Formula  Symmetry  Case  Functional  Remark  Result
reaction MoO2I2(g) + 4 BH3(g) → Mo(s) + 2 BH2OH(g) + 2 BH2I(g) + H2(g)  -  -  rev-vdW-DF2  this method missed its lab check, putting depositions too far uphill  reaction energy without zero-point or thermal corrections -3.71 eV; free energy change of the reaction at 200 °C, 1 bar of each gas -3.48 eV; free energy change of the reaction at 300 °C, 1 bar of each gas -3.48 eV; free energy change of the reaction at 400 °C, 1 bar of each gas -3.47 eV
4H-carborundum  -  O(C) center, 4H phase, defect on the C h site, charge state +1, 1 unpaired spin, without free-carrier scattering, orientationally averaged  PBEsol (partly with r2SCAN force constants) + T-matrix and Boltzmann transport  the same calculation in r2SCAN missed its lab check on dopants that give free carriers; the defect's scattering is probably a little low; leaves out scattering by the defect's spin or reorientation; rough, as it's largely extrapolated to long waves; from a small supercell, whose images affect the defect strongly  lattice thermal conductivity at 300 K for a defect concentration of 1 × 10²¹ cm⁻³ 71.9 W/m·K
monoclinic InGaZnO4 (indium gallium zinc oxide)  P2/m  Ag(Ga) center, Ga and Zn ordered in rows, charge -1, spin 1/2, about Cs symmetry, nucleus: O with 1 Ga at 1.82 Å, 2 Zn at 1.92 to 2.13 Å and 1 Ag at 2.22 Å, 2.22 Å from the atom with the most spin, mean of 2 alike  DFT-HSE06  the sign means little, as η is near 1  quadrupolar coupling constant χ of oxygen-17 3.04 MHz; EFG asymmetry parameter η 0.96
Si dangling bond with two Si and one O back bonds near the interface of Si(001) with a HfO2/SiO2 stack  -  0.6 Å into the Si from interface 1, the upper (001) face of Si against SiO2, total charge 0, reaction: Si-H → H in one of that atom's back bonds  DFT-HSE06  one path at one site in one model; the end is hardly a minimum; this method missed its lab check  activation energy of the reverse reaction 0.01 eV; energy of the final state relative to the initial state 2.18 eV
antipolar orthorhombic Pbca HfO2 with cation fractions of 12.5% scandium and 12.5% niobium  -  relaxed lattice parameters and positions (zero stress), one Hf24Sc4Nb4O64 SQS, no configurational averaging  DFT-PBEsol  not checked against measurements  energy difference from the polar Pca2_1 phase, E − E(Pca2_1) -14.9 meV per formula unit
TiSi2  Fddd  free-standing 1.7 nm thick (001) film, with a the shortest axis and c the longest, 8 atomic layers, with 5.1 N atoms/nm² adsorbed in an ordered layer on the top face  PBEsol on rescaled r2SCAN geometries  this method missed its lab check on elements' work functions  mean work function φ (upper and lower surfaces) 4.06 eV
β-trisilicon tetranitride  -  (V(N)–V(Si)) defect complex, on N bonded to 3 Si at 1.74 Å on average, magnetization 0 μB per cell at charge -1 and 1 μB per cell at charge -2, not the lowest-energy form at charge -2  DFT-HSE06  a lower electronic state was found; one charge is never the lowest (negative U); such energies were too low in their lab check  vertical luminescence energy for conduction-band electron capture, initial defect charge -1 0.08 eV; vertical excitation energy from the defect level to the CBM, initial charge state -2 5.54 eV; photon energy of vertical emission on hole capture at charge -2, if radiative 0.23 eV; vertical valence-band-to-defect transition energy, initial charge -1 5.69 eV
substrate-free ZrO2 film 5 cation layers thick, cut parallel to the (101) plane of the tetragonal P42/nmc crystal  -  top and bottom surfaces each with 1 × (3 O removed, 2 N put in their place) per 45 Å² in-plane cell, indices in the 3.6 × 3.6 × 5.2 Å basis  r2SCAN+rVV10  not checked against measurements  ΔE_bulk of the parent phase relative to the m-phase (P21/c) 60.9 meV per cation